formula	system	theory	remark	absolute VBM position (referenced to the vacuum above) [eV]	E_CBM w.r.t. the vacuum above the top surface [eV]
3-monolayer-thick WS2 film stacked AbA/BcB/CbC from bottom to top	site order: bottom to top, uppercase = anion	optB86b-vdW	not checked against measurements	-5.417	-4.181
4L-WSe2 in the AbA-BcB-AbA-BcB configuration	site order: bottom to top, uppercase = anion	optB86b-vdW	not checked against measurements	-5.090	-3.963
a 5-layer stack of MoS2 in AbA CaC BcB CaC AcA stacking	sites lettered from the bottom, anions in capitals	DFT-LDA	not checked against measurements	-5.436	-4.631
5-layer stack of BN in Ab Ca Ab Ba Ab stacking	site order: bottom to top, uppercase = anion	DFT-LDA	not checked against measurements	-6.034	-2.020